First-principles data

[rev-vdW-DF2] reaction Rh(acac)3* + H* → Rh(acac)2* + Hacac* on Rh(111) precovered with 5.1 H per nm², 1.57 nm² cell, Hacac: acetylacetone (enol), acac: acetylacetonate (remark: the barrier may be too low, as DFT didn't follow the whole path; DFT didn't follow the whole path): Rh-O separation at the saddle point for the dissociating bond = 2.28 Å, O-H separation at the saddle point for the nascent bond = 0.98 Å, imaginary frequency of the transition state (magnitude, rigid slab) = 128 cm^-1, net Bader charge on the adsorbate in the activated complex = -0.54 e, ZPE correction to Ea,fwd = 0.07 eV